Calculated properties

* Cu3O2 (R-3m): HSE06 hybrid DFT calculated energy band gap 0.00 eV
* triclinic C13H11N3OS (P-1): HSE06 hybrid DFT calculated energy band gap 3.73 eV
* rhombohedral K4Y3NpSe8 (R-3m): r²SCAN+rVV10 calculated energy band gap 1.16 eV
* rhombohedral FeInF6 (R-3): GW (G₀W₀@r²SCAN) calculated energy band gap 6.24 eV
* Au8Zn2Ga (C2/m): r2SCAN meta-GGA calculated energy band gap 0.00 eV
* monoclinic Na3UI2Cl6 (C2/m): r²SCAN+U calculated energy band gap 0.90 eV
* trigonal Fr3LaSb2O6 (P-3m1): HSE06 hybrid DFT calculated energy band gap 3.99 eV
* monoclinic AuTiF6 (C2/m): HSE06 hybrid DFT calculated energy band gap 3.07 eV